Simulation summary

At the TASK level, vacant O site near the boundary between non-crystalline Al2O3 and non-crystalline InGa3Zn2O8 (3.9 Å into the amorphous InGa3Zn2O8 from interface 2, at a site bonded to 2 Ga + 1 Zn) (remark: one site in one model; a metastable level in HSE06; the glass itself may hold the carrier; a lower structure may be missing; the same calculation in HSE06 missed its lab check) shows a (+2/+1) charge transition level above the VBM of amorphous InGa3Zn2O8 of 2.32 eV.
According to HISS, vacant O site near the boundary between non-crystalline HfO2 and non-crystalline InGa3Zn2O8 (2.5 Å into the amorphous InGa3Zn2O8 from interface 1) (remark: one site in one model; one charge is only metastable; the glass itself may hold the carrier; includes a wider rearrangement of the stack; a lower structure may be missing; the same calculation in HSE06 missed its lab check) has a (+2/+1) charge transition level above the VBM of amorphous InGa3Zn2O8 of 3.94 eV.